{"formula": "thallium(0001) on Ta-terminated ε-Fe2N-type ditantalum nitride (0001)", "xc": "r2SCAN+rVV10", "W_sep [J m⁻²]": 2.26, "work of adhesion W_ad (at most 2γ_metal) [J m⁻²]": 0.94, "contact angle (CA) [deg]": 0, "equilibrium interfacial distance d_0 [Å]": 2.51}
{"formula": "hexagonal osmium(0001)/cubic LuPd(111) junction", "xc": "r2SCAN+rVV10", "W_sep [J m⁻²]": 3.55, "minimum distance across the interface d_min [Å]": 2.73, "work function of Os minus that of LuPd [eV]": 1.49}
{"formula": "lead(001) on zircon-type yttrium orthovanadate (100)", "xc": "r2SCAN+rVV10", "remark": "this method failed a lab check: a work of adhesion's change between two substrates", "W_sep [J m⁻²]": 0.42, "work of adhesion W_ad (at most 2γ_metal) [J m⁻²]": 0.42, "contact angle (CA) [deg]": 96}
{"formula": "cubic HfW₂(111)/hexagonal tungsten mononitride (0001) junction", "xc": "r2SCAN+rVV10", "W_sep [J m⁻²]": 6.74, "minimum distance across the interface d_min [Å]": 2.59, "work function of HfW₂ minus that of WN [eV]": 0.18}
{"formula": "monoclinic molybdenum ditelluride (001)/orthorhombic yttrium fluoride (010) junction", "xc": "r2SCAN+rVV10", "remark": "this method failed a lab check: work of separation", "W_sep [J m⁻²]": 0.27}
{"formula": "hexagonal molybdenum ditelluride (0001)/rhombohedral cadmium cyanamide (11-20) junction", "xc": "r2SCAN+rVV10", "W_sep [J m⁻²]": 0.41, "minimum distance across the interface d_min [Å]": 3.13, "interfacial dipole shift [eV]": -0.29}
{"formula": "hexagonal Nb₂AlC(0001)/cubic strontium manganite (111) junction", "xc": "r2SCAN+rVV10", "remark": "this method failed a lab check: work of separation", "W_sep [J m⁻²]": 3.93}
{"formula": "cubic ruthenium aluminide (110)/monoclinic niobium triselenide (10-1) junction", "xc": "r2SCAN+rVV10", "W_sep [J m⁻²]": 1.28, "minimum distance across the interface d_min [Å]": 2.30, "work function of RuAl minus that of NbSe₃ [eV]": 0.10}
{"formula": "hexagonal LaCu₂(0001)/cubic tantalum nitride (100) junction", "xc": "r2SCAN+rVV10", "W_sep [J m⁻²]": 2.20, "minimum distance across the interface d_min [Å]": 2.11, "work function of LaCu₂ minus that of TaN [eV]": 1.24}
{"formula": "tetragonal palladium sulfide (110)/cubic silicon(110) junction", "xc": "r2SCAN+rVV10", "W_sep [J m⁻²]": 2.01, "minimum distance across the interface d_min [Å]": 2.15, "interfacial dipole shift [eV]": 0.73}
{"formula": "trigonal platinum ditelluride (0001)/orthorhombic Zr₂Se(100) junction", "xc": "r2SCAN+rVV10", "W_sep [J m⁻²]": 1.16, "minimum distance across the interface d_min [Å]": 2.84, "work function of PtTe₂ minus that of Zr₂Se [eV]": 0.58}
{"formula": "iridium(001) on rock salt-type vanadium nitride (001)", "xc": "r2SCAN+rVV10", "W_sep [J m⁻²]": 3.23, "work of adhesion W_ad (at most 2γ_metal) [J m⁻²]": 3.23, "contact angle (CA) [deg]": 95, "equilibrium interfacial distance d_0 [Å]": 1.88}
{"formula": "cubic titanium cobalt antimonide (110)/cubic germanium telluride (110) junction", "xc": "r2SCAN+rVV10", "W_sep [J m⁻²]": 2.03, "minimum distance across the interface d_min [Å]": 2.46, "interfacial dipole shift [eV]": -0.52}
{"formula": "P63mc CdS(10-10) on Fm-3m PbSe(100)", "xc": "r2SCAN+rVV10", "W_sep [J m⁻²]": 0.48, "minimum distance across the interface d_min [Å]": 2.78, "interfacial dipole shift [eV]": 0.64}
{"formula": "I-42d MgSiAs2(110) on I-42d ZnGeAs2(110), fit 2", "xc": "r2SCAN+rVV10", "W_sep [J m⁻²]": 1.01, "closest atomic contact across the interface [Å]": 2.36, "potential step due to the interface dipole [eV]": -0.25}
{"formula": "rhombohedral B₁₃C₂(01-12)/orthorhombic AlInN₂(100) [wurtzite (11-20)] junction", "xc": "r2SCAN+rVV10", "remark": "this method failed a lab check: work of separation", "W_sep [J m⁻²]": 3.98}